We ran harmonic transition-state theory on RPBE//rev-vdW-DF2 on the reaction Ni(tmeda)Cl2* → Ni(tmeda)Cl* + Cl* on Ni/Si-terminated NiSi(111) precovered with 2.6 N(CH3)2 per nm² (1.54 nm² cell, tmeda: tetramethylethylenediamine) (remark: the barrier may be too high, as the path starts above the reactants' lowest state; any barrier to entering the layer is left out; may be too fast, as any rise to the separated fragments isn't counted; may be bound too weakly, as this method favours another spin) and found that its log10 of the reaction probability per collision from the gas (300 °C, if the layer doesn't block it) is -28.4.

We ran harmonic transition-state theory on optB88-vdW//rev-vdW-DF2 on the reaction Ir(C2H4)2(acac)* → Ir(C2H4)2* + acac* on Ir(211) precovered with 4.4 Al per nm² (1.82 nm² cell, acac: acetylacetonate) (remark: the same calculation in rev-vdW-DF2 missed its lab check on clean surfaces' barriers; the barrier may be far too high, as the path may not begin at the reactant's lowest pose; no saddle was found on the path; may be too fast, as any rise to the separated fragments isn't counted) and found that its log10 of the reaction probability per collision from the gas (300 °C) is 0.0.

We ran harmonic transition-state theory on rev-vdW-DF2 on the reaction (CH3)2NNH2* → N(CH3)2* + NH2* on Mo(110) precovered with 1.1 PhMe per nm² (1.75 nm² cell) (remark: this method missed its lab check on clean surfaces' barriers; any barrier to entering the layer is left out; may be too fast, as any rise to the separated fragments isn't counted) and found that its log10 of the reaction probability per collision from the gas (300 °C, if the layer doesn't block it) is 0.0.

When the loss of one H atom from adsorbed (CH₃)₂NNH₂ to the Rh(111) surface, leaving CH₃N(CH₂)NH₂* and H*, at a chlorine precoverage of 6.0 atoms per nm² (1.01 nm² cell) is calculated with harmonic transition-state theory on rev-vdW-DF2 (remark: this method missed its lab check on clean surfaces' barriers; any barrier to entering the layer is left out; may be too fast, as any rise to the separated fragments isn't counted), the log10 of the reaction probability per collision from the gas (300 °C, if the layer doesn't block it) is 0.0.

When the surface reaction RuOF₄_ads → RuOF₃_ads + F_ads on Ru(0001) with 5.9 × 10¹⁴ cm⁻² of preadsorbed CH₃ (1.02 nm² cell) is calculated with harmonic transition-state theory on rev-vdW-DF2 (remark: this method missed its lab check on clean surfaces' barriers; the saddle has no imaginary mode on a rigid slab; any barrier to entering the layer is left out; may be too fast, as any rise to the separated fragments isn't counted), the log10 of the reaction probability per collision from the gas (300 °C, if the layer doesn't block it) is 0.0.

When Ni(CO)₄* → Ni(CO)₃* + CO* over NiAl(110) terminated by Al and Ni, CH₃CH(CH₂)CH₃ precoverage 2.1 nm⁻² (0.94 nm² cell) is calculated with harmonic transition-state theory on optB88-vdW//rev-vdW-DF2 (remark: the same calculation in rev-vdW-DF2 missed its lab check on clean surfaces' barriers; no saddle, as the path falls straight to the products; may be too fast, as any rise to the separated fragments isn't counted), the log10 of the reaction probability per collision from the gas (300 °C, if the layer doesn't block it) is 0.0.

We ran harmonic transition-state theory on rev-vdW-DF2 on the dissociation of adsorbed SiH₃N(CH₃)₂ into adsorbed N(CH₃)₂ and SiH₃ on the Co/Si-terminated CoSi(100) surface bearing 1.3 N,N'-diisopropylacetamidinate (iPr-amd) per nm² (1.56 nm² cell, iPr-amd: N,N'-diisopropylacetamidinate) (remark: this method missed its lab check on clean surfaces' barriers; the program warned about an electronic state; only an estimate, as no saddle converged; may be too fast, as any rise to the separated fragments isn't counted) and found that its log10 of the reaction probability per collision from the gas (300 °C, if the layer doesn't block it) is -4.7.

We ran harmonic transition-state theory on r²SCAN+rVV10//rev-vdW-DF2 on the reaction Al(CH3)2Cl* → Al(CH3)Cl* + CH3* on Al-terminated RuAl(100) precovered with 3.1 (Cp) per nm² (1.61 nm² cell) (remark: the same calculation in rev-vdW-DF2 missed its lab check on clean surfaces' barriers; the saddle has no imaginary mode on a rigid slab; any barrier to entering the layer is left out; may be too fast, as any rise to the separated fragments isn't counted) and found that its log10 of the reaction probability per collision from the gas (300 °C, if the layer doesn't block it) is -11.4.

We ran harmonic transition-state theory on RPBE//rev-vdW-DF2 on Al(CH₃)₂Cl* → Al(CH₃)Cl* + CH₃* over Al₃Sc(111) terminated by Al and Sc, N(CH₃)₂ precoverage 4.3 nm⁻² (1.16 nm² cell) (remark: the saddle has no imaginary mode on a rigid slab; the layer rearranges into a higher form than its reference, and a lower one may exist; may be too fast, as any rise to the separated fragments isn't counted) and found that its log10 of the reaction probability per collision from the gas (300 °C, if the layer doesn't block it) is -35.5.

We ran harmonic transition-state theory on RPBE//rev-vdW-DF2 on the reaction SiH2Cl2* → SiH2Cl* + Cl* on Si-terminated PtSi(011) (axes b < a < c) precovered with 6.3 Cl per nm² (1.58 nm² cell) (remark: the barrier may be too high, as the path starts above the reactants' lowest state; the surface itself rearranges; the layer rearranges into a higher form than its reference, and a lower one may exist) and found that its log10 of the reaction probability per collision from the gas (300 °C, if the layer doesn't block it) is -35.1.

We ran harmonic transition-state theory on rev-vdW-DF2 on the reaction SiHCl3* → SiCl3* + H* on Si-terminated TaSi2(10-12) precovered with 15.7 F per nm² (1.53 nm² cell) (remark: this method missed its lab check on clean surfaces' barriers; the layer has a lower arrangement that the search missed; the surface itself rearranges; counts from the reactant's rearranged layer; the top may be too high, as its layer is in a higher form than the reactant's; the search may have missed a lower arrangement of the layer; may include a further rebuilding of the surface; may be too fast, as any rise to the separated fragments isn't counted) and found that its log10 of the reaction probability per collision from the gas (300 °C, if the layer doesn't block it) is -18.3.

We ran harmonic transition-state theory on optB88-vdW//rev-vdW-DF2 on the reaction AlH3(N(CH3)3)* → AlH3* + N(CH3)3* on Al-terminated Al3Ti(110) precovered with 3.6 N(CH3)2 per nm² (1.4 nm² cell) (remark: the same calculation in rev-vdW-DF2 missed its lab check on clean surfaces' barriers; getting through the layer probably has a higher barrier; no saddle, as the path falls straight to the products; may be too fast, as any rise to the separated fragments isn't counted) and found that its log10 of the reaction probability per collision from the gas (300 °C, if the layer doesn't block it) is -0.2.